First-principles data

Within PBEsol, YSc2As3 in I4/mmm (on the lattice of YSc2Sb3) is found to have a compression modulus of 34 GPa.